First-principles data

HSE run on Ga dangling bond with N_3 back-bonding and an added H, near the Al2SiO5-on-GaN(0001) interface, 0.8 Å into the GaN from interface 1, the Ga face, (0001), of GaN against Al2SiO5 (remark: one site in one model) finished: net spin polarization N↑ − N↓ in charge state 0 = 0.00 μ_B
r2SCAN+rVV10 on rescaled r2SCAN geometries run on orthorhombic rhodium silicide in Pnma, orthorhombic, bound I–vacancy pair, with the vacancy on the Rh site,, I next to 5 Rh and 5 Si, one Si atom moved from its own site to a site of Rh (remark: not checked against measurements; the lowest interstitial has a host atom off its site, which may take a high barrier to reach; the small cell strains the interstitial, raising its energy) finished: vacancy trapping energy of interstitial iodine neglecting zero-point energy (positive when trapping is favorable) = 2.82 eV, trapping energy of interstitial iodine at the vacancy (positive if trapping is favourable, including r2SCAN zero-point energy) = 2.83 eV
HISS run on O interstitial near the SiO2/4H-SiC(11-20) interface, 3.5 Å into the amorphous SiO2 from interface 1, bonded to 1 O + 1 Si at charge +1, bonded to 2 Si at charge -2 (remark: one site in one model; not converged with the cell's size; its depth differs with its charge; the same calculation in HSE06 missed its lab check) finished: ε(0/-2) − E_VBM, 4H-SiC = 1.35 eV
HSE06-D3(BJ)//r2SCAN+rVV10 run on bulk PdCl2 crystal in Pnnm, etch reaction PdCl2(s) + C2H6(g) → PdCl(C2H5)(g) + HCl(g) (remark: only r2SCAN+rVV10 has a lab check's verdict) finished: total reaction energy per atom removed = 2.94 eV